1. F-43m SiGe host with zinc incorporated at 1.56% of the germanium lattice positions (3.7×10²⁰ cm⁻³), atomically ordered alloy, neutral dopants on a regular lattice, r2SCAN cell of the dopant-free crystal, SOC off: TASK on r2SCAN geometries (remark: the same calculation in HSE06 missed its lab check) calculated doping-induced band gap change between the host-like band edges -0.146 eV
2. GaAs (F-43m) with 6.25% of the As atoms replaced by Sn (1.4×10²¹ cm⁻³), periodic neutral impurities, r2SCAN lattice of the undoped host, spin-orbit coupling neglected: LAK on r2SCAN geometries (remark: the same calculation in HSE06 missed its lab check) calculated doping-induced band gap change between the host-like band edges -0.235 eV
3. wurtzite CdSe (P63mc) with Cl on 6.25% of the Se sites (1.1×10²¹ cm⁻³), periodic array of neutral dopants, at the undoped r2SCAN+rVV10 lattice, no spin-orbit coupling: DFT-r2SCAN (remark: the same calculation in HSE06 missed its lab check) calculated doping-induced band gap change between the host-like band edges -0.100 eV
4. MgZnO2 (Pmc21) with 12.5% of the Zn sites occupied by Al (2.6×10²¹ cm⁻³), atomically ordered alloy, neutral dopants on a regular lattice, r2SCAN cell of the dopant-free crystal, SOC off: DFT-r2SCAN (remark: the same calculation in HSE06 missed its lab check) calculated doping-induced band gap change between the host-like band edges -0.002 eV
5. anatase TiO2 (I41/amd) doped with Ge on 3.12% of the Ti sites (9.1×10²⁰ cm⁻³), periodic neutral impurities, r2SCAN lattice of the undoped host, spin-orbit coupling neglected: DFT-r2SCAN (remark: the same calculation in HSE06 missed its lab check) calculated doping-induced band gap change between the host-like band edges 0.038 eV
6. F-43m GaP host with carbon incorporated at 3.12% of the phosphorus lattice positions (7.7×10²⁰ cm⁻³), periodic neutral impurities, r2SCAN lattice of the undoped host, spin-orbit coupling neglected: TASK on r2SCAN geometries (remark: the same calculation in HSE06 missed its lab check) calculated doping-induced band gap change between the host-like band edges 0.002 eV
7. F-43m InSb host with silicon incorporated at 6.25% of the antimony lattice positions (9.0×10²⁰ cm⁻³), neutral dopants in a periodic supercell, lattice constants fixed at the undoped r2SCAN+rVV10 values, without SOC: LAK on r2SCAN geometries (remark: the same calculation in HSE06 missed its lab check) calculated doping-induced band gap change between the host-like band edges 0.000 eV
8. SnO2 (P42/mnm) at a substitutional I doping level of 5.7×10²⁰/cm³ (1.04% of O positions), neutral-dopant supercell, cell held at the pristine r2SCAN lattice, mirror-only site symmetry, spin-orbit coupling omitted: TASK on r2SCAN geometries (remark: the same calculation in HSE06 missed its lab check; another form is close in energy, and other methods may prefer it) calculated doping-induced band gap change between the host-like band edges 0.049 eV
9. InGaZnO4 (R3m) with P on 11.1% of the Ga sites (1.4×10²¹ cm⁻³), crystal with Ga and Zn in separate layers, periodic array of neutral dopants, at the undoped r2SCAN lattice, site symmetry m, no spin-orbit coupling: TASK on r2SCAN geometries (remark: the same calculation in HSE06 missed its lab check; another form is close in energy, and other methods may prefer it) calculated doping-induced band gap change between the host-like band edges -0.150 eV
10. InN (hexagonal, P63mc) with 6.25% O occupancy on the N site (2.0×10²¹ cm⁻³), periodic neutral impurities, r2SCAN lattice of the undoped host, spin-orbit coupling neglected: TASK on r2SCAN geometries (remark: the same calculation in HSE06 missed its lab check) calculated doping-induced band gap change between the host-like band edges -0.220 eV
11. GaP (F-43m) with C on 6.25% of the Ga sites (1.5×10²¹ cm⁻³), periodic array of neutral dopants, at the undoped r2SCAN lattice, no spin-orbit coupling: TASK on r2SCAN geometries (remark: not checked against measurements) calculated doping-induced band gap change between the host-like band edges -0.045 eV
12. 2H-MoTe2 (P63/mmc) with As on 1.56% of the Te sites (4.1×10²⁰ cm⁻³), bulk layered crystal, periodic array of neutral dopants, at the undoped r2SCAN+rVV10 lattice, no spin-orbit coupling: TASK on r2SCAN+rVV10 geometries (remark: the same calculation in HSE06 missed its lab check) calculated doping-induced band gap change between the host-like band edges -0.065 eV
13. 2H-MoS2 (P63/mmc) with Nb on 3.12% of the Mo sites (5.8×10²⁰ cm⁻³), bulk layered crystal, periodic array of neutral dopants, at the undoped r2SCAN+rVV10 lattice, no spin-orbit coupling: TASK on r2SCAN+rVV10 geometries (remark: the same calculation in HSE06 missed its lab check; the band edge that is followed isn't the host's outermost in this method) calculated doping-induced band gap change between the host-like band edges -0.043 eV
14. anatase TiO2 (I41/amd) with Cl on 0.781% of the O sites (4.6×10²⁰ cm⁻³), periodic array of neutral dopants, at the undoped r2SCAN lattice, site symmetry m, no spin-orbit coupling: LAK on r2SCAN geometries (remark: the same calculation in HSE06 missed its lab check; another form is close in energy, and other methods may prefer it) calculated doping-induced band gap change between the host-like band edges 0.052 eV
15. 2H-MoS2 (P63/mmc) doped on the S site to Te/(Te + S) = 6.25% (2.3×10²¹ cm⁻³), layered bulk, neutral dopants in a periodic supercell, undoped r2SCAN+rVV10 lattice parameters, without SOC: LAK on r2SCAN+rVV10 geometries (remark: the same calculation in HSE06 missed its lab check) calculated doping-induced band gap change between the host-like band edges -0.109 eV
16. ZnO (hexagonal, P63mc) with 6.25% P occupancy on the Zn site (2.6×10²¹ cm⁻³), neutral-dopant supercell, cell held at the pristine r2SCAN lattice, mirror-only site symmetry, spin-orbit coupling omitted: TASK on r2SCAN geometries (remark: the same calculation in HSE06 missed its lab check) calculated doping-induced band gap change between the host-like band edges 0.407 eV
17. titanium-doped Zn2SnO4 (P4122) (Ti on 6.25% of Sn sites, 7.7 × 10²⁰ Ti atoms per cm³), periodic neutral impurities, r2SCAN lattice of the undoped host, spin-orbit coupling neglected: TASK on r2SCAN geometries (remark: the same calculation in HSE06 missed its lab check) calculated doping-induced band gap change between the host-like band edges 0.084 eV
18. MgZnO2:Nb (Pmc2₁, No. 26) with Nb substituting for 3.12% of the Zn (6.6×10²⁰ cm⁻³), atomically ordered alloy, neutral dopants on a regular lattice, r2SCAN cell of the dopant-free crystal, SOC off: LAK on r2SCAN geometries (remark: the same calculation in HSE06 missed its lab check) calculated doping-induced band gap change between the host-like band edges 0.004 eV
19. 4H-SiC:Se (P63mc, 1.56% of Si sites, [Se] = 7.6×10²⁰ cm⁻³), r2SCAN cell dimensions of the dopant-free crystal, periodic neutral dopants, k site 4-fold coordinated by C, local point group 3m, spin-orbit effects excluded: HSE06 on r2SCAN geometries (remark: not checked against measurements; another form is close in energy, and other methods may prefer it; other states lie between the host-like edges) calculated doping-induced band gap change between the host-like band edges -0.087 eV, calculated energy gap between the highest occupied and lowest unoccupied bands of the doped cell on the k-point mesh 0.874 eV
20. GaAlAs2 (P-4m2) with Mg on 6.25% of the Al sites (6.8×10²⁰ cm⁻³), ordered alloy, periodic array of neutral dopants, at the undoped r2SCAN lattice, no spin-orbit coupling: DFT-r2SCAN (remark: the same calculation in HSE06 missed its lab check) calculated doping-induced band gap change between the host-like band edges -0.028 eV
21. Mg-doped InAlP2 (P-4m2, 6.25% of In sites substituted, 6.8×10²⁰ cm⁻³), atomically ordered alloy, neutral dopants on a regular lattice, r2SCAN cell of the dopant-free crystal, SOC off: DFT-r2SCAN (remark: the same calculation in HSE06 missed its lab check) calculated doping-induced band gap change between the host-like band edges 0.019 eV
22. fluorine-doped Zn2SnO4 (P4122) (F on 1.56% of O sites, 7.7 × 10²⁰ F atoms per cm³), q = 0 dopants repeated periodically, site bonded to 3 Zn and 1 Sn, r2SCAN lattice constants of the undoped host, site point group 1, spin-orbit omitted: LAK on r2SCAN geometries (remark: the same calculation in HSE06 missed its lab check; another form is close in energy, and other methods may prefer it) calculated doping-induced band gap change between the host-like band edges -0.050 eV
23. GaN (hexagonal, P63mc) with 2.78% P occupancy on the N site (1.2×10²¹ cm⁻³), periodic neutral impurities, r2SCAN lattice of the undoped host, spin-orbit coupling neglected: LAK on r2SCAN geometries (remark: the same calculation in HSE06 missed its lab check) calculated doping-induced band gap change between the host-like band edges -0.219 eV
24. SiGe (F-43m) with 6.25% of the Ge atoms replaced by Be (1.5×10²¹ cm⁻³), atomically ordered alloy, neutral dopants on a regular lattice, r2SCAN cell of the dopant-free crystal, SOC off: DFT-r2SCAN (remark: the same calculation in HSE06 missed its lab check) calculated doping-induced band gap change between the host-like band edges -0.122 eV
25. MgZnO2 (Pmc21) with Si on 3.12% of the Zn sites (6.6×10²⁰ cm⁻³), ordered alloy, periodic array of neutral dopants, at the undoped r2SCAN lattice, no spin-orbit coupling: DFT-r2SCAN (remark: the same calculation in HSE06 missed its lab check) calculated doping-induced band gap change between the host-like band edges -0.101 eV
26. P-4m2 phase of GaAlAs2 in which zinc substitutes for 12.5% of the gallium atoms (1.4×10²¹ dopants per cm³), atomically ordered alloy, neutral dopants on a regular lattice, r2SCAN cell of the dopant-free crystal, SOC off: TASK on r2SCAN geometries (remark: the same calculation in HSE06 missed its lab check) calculated doping-induced band gap change between the host-like band edges 0.038 eV
27. In2O3:B (Ia-3, 6.25% of In sites, [B] = 1.9×10²¹ cm⁻³), neutral dopant in a periodic supercell, site coordinated by 6 O, undoped r2SCAN lattice parameters, site symmetry 1, without SOC: TASK on r2SCAN geometries (remark: the same calculation in HSE06 missed its lab check; another form is close in energy, and other methods may prefer it; other states lie between the host-like edges) calculated doping-induced band gap change between the host-like band edges 0.029 eV
28. MgZnO2 (Pmc21) with 6.25% of the Mg sites occupied by Nb (1.3×10²¹ cm⁻³), atomically ordered alloy, neutral dopants on a regular lattice, r2SCAN cell of the dopant-free crystal, SOC off: HSE06 on r2SCAN geometries (remark: this method missed its lab check) calculated doping-induced band gap change between the host-like band edges -0.142 eV
29. S-doped Si3Ge (P-4m2, 2.08% of Si sites substituted, 7.5×10²⁰ cm⁻³), ordered alloy, periodic neutral dopants, site beside 2 Si and 2 Ge, undoped r2SCAN lattice, site symmetry mm2, no SOC: DFT-r2SCAN (remark: not checked against measurements; another form is close in energy, and other methods may prefer it; its carriers are neither clearly free nor bound) calculated doping-induced band gap change between the host-like band edges 0.044 eV
30. SiGe (F-43m) with O on 1.56% of the Si sites (3.7×10²⁰ cm⁻³), ordered alloy, periodic array of neutral dopants, at the undoped r2SCAN lattice, site symmetry 3m, no spin-orbit coupling: TASK on r2SCAN geometries (remark: not checked against measurements; another form is close in energy, and other methods may prefer it; other states lie between the host-like edges) calculated doping-induced band gap change between the host-like band edges 0.107 eV
31. N-doped Si3Ge (P-4m2, 0.521% of Si sites substituted, 1.9×10²⁰ cm⁻³), ordered alloy, periodic neutral doping, site next to 4 Si atoms, host r2SCAN lattice, single mirror plane at the site, without spin-orbit coupling: DFT-r2SCAN (remark: not checked against measurements) calculated doping-induced band gap change between the host-like band edges 0.009 eV
32. InGaZnO4 (R3m) with W on 6.25% of the Zn sites (7.7×10²⁰ cm⁻³), crystal with Ga and Zn in separate layers, periodic array of neutral dopants, at the undoped r2SCAN lattice, site symmetry 3m, no spin-orbit coupling: DFT-r2SCAN (remark: the same calculation in HSE06 missed its lab check) calculated doping-induced band gap change between the host-like band edges 0.033 eV